PBEsol gives the band of the O-H stretch of OH bonded to Al and Si (mixed with the O-H stretch of weakly hydrogen-bonded OH bonded to Si; one mode per cell) at the reacting site after the step O-SiMe3* + Al2Me6 → O-Al2Me5* + SiMe4 (earlier: SiMe3(NMe2) binds at O-H and loses NMe2 as HNMe2) on SiO2(101) (α-cristobalite, 4.9 single silanols/nm²) (lateral cell size 1.6 nm²) (remark: not checked against measurements; the product may have lower forms; rough, from few k-points) an infrared intensity (per cell, summed over both in-plane directions) of 240 km/mol.
PBEsol gives the band of the rock of CH3 bonded to Si (mixed with the antisymmetric Si-C stretch of CH3 bonded to Si; motion of the slab's own bonds; the 3rd highest in wavenumber of 3 such; 2 modes per cell) at the reacting site after the step N-H* + SiMe3(NMe2) → N-SiMe3* + HNMe2 on β-Si3N4(10-10) with 4.5 NH2/nm² and 4.5 NH/nm² (lateral cell size 1.3 nm²) (remark: not checked against measurements; the product may have lower forms; less sure, as it couples to atoms that were held) an infrared intensity (per cell, field normal to the surface) of 3.7 km/mol.
r2SCAN+rVV10 gives the band of the rock of CH3 bonded to Si (the higher in wavenumber of 2 such; 2 modes per cell) at the reacting site after the step O-H* + O-SiMe2(NMe2)* → (O)2SiMe2* + HNMe2 (earlier: SiMe2(NMe2)2 binds at O-H and loses NMe2 as HNMe2) on amorphous InGaZnO4 with 6.9 OH per nm² (1.2 nm² cell) (remark: not checked against measurements; one small patch, and a learned potential made the glass; the product may have lower forms) an infrared intensity (per cell, field normal to the surface) of 2.1 km/mol.
rev-vdW-DF2 gives the band of the bend of OH bonded to Si (mixed with the Si-O stretch of OH bonded to Si; motion of the slab's own bonds; the lower in wavenumber of 2 such; one mode per cell) at the reacting site before the step O-H* + O-MoO2Cl* → (O)2MoO2* + HCl (earlier: MoO2Cl2 binds at O-H and loses Cl as HCl) on Si(100)-(2×1) surface made up of H–Si–Si–OH dimers with all OH groups on one side of the row (lateral cell size 1.2 nm²) (remark: not checked against measurements) an infrared intensity (per cell, field normal to the surface) of 6.1 km/mol.
r2SCAN+rVV10 predicts that the band of the antisymmetric Hf-O stretch of O bonded to two Al and Hf (mixed with the bend of OH bonded to two Al; skeletal bend at Al bonded to six O; the lower in wavenumber of 2 such; one mode per cell) at the reacting site after the step O-H* + (O)2HfCl2* → (O)3HfCl* + HCl (earlier: HfCl4 binds at O-H and loses Cl as HCl, then the grafted group loses Cl as HCl to another O-H) on hydroxylated α-Al2O3(0001), with 15.3 bridging OH per nm² (1.4 nm² cell) (remark: not checked against measurements; the product may have lower forms; less sure, as it couples to atoms that were held) has an infrared intensity (per cell, field normal to the surface) of 2.6 km/mol.
PBEsol predicts that the band of the antisymmetric C-H stretch of CH3 bonded to Al (2 modes per cell) at the reacting site after the step SiMe3* → SiMe2* + Me* (earlier: SiMe3(NMe2) dissociates at its bond to NMe2) on clean Al(111) (lateral cell size 1.1 nm²) (remark: not checked against measurements; the product may have lower forms) has an infrared intensity (per cell, field normal to the surface) of 1.4 km/mol.
PBEsol predicts that the band of the O-H stretch of weakly hydrogen-bonded OH bonded to Ga (one mode per cell) at the reacting site after the step H2O(g) → OH* + H* (at two bonded surface atoms (bare Ga and bare N)) on bare (10-10) face of GaN (lateral cell size 1.3 nm²) (remark: not checked against measurements; the product may have lower forms) has an infrared intensity (per cell, field normal to the surface) of 0.3 km/mol.
r2SCAN+rVV10 gives the band of the wag of H bonded to Ru and Si (the higher in wavenumber of 2 such; one mode per cell) at the reacting site before the step Cl* + SiH3* → SiH3Cl (earlier: SiH3Cl dissociates at its bond to Cl) on clean Ru(0001) (lateral cell size 1.0 nm²) (remark: not checked against measurements) an infrared intensity (per cell, field normal to the surface) of 0.0 km/mol.